First-principles data

At the r2SCAN+rVV10 level, the etch step *PH + HF(g) → F (on 1 Ga) + *PH-H (HF splitting its H-F bond; once the site has reacted with 1 HF) on (110)-oriented GaP with a clean surface (simulation cell with a 1.25 nm² cross-section parallel to the surface) shows a r(P-H) at the TS, bond formed of 1.74 Å, an interatomic F-H distance in the activated complex (bond cleaved by the reaction) of 1.15 Å and a lower bound on the magnitude of the transition-state imaginary frequency of 377 cm⁻¹.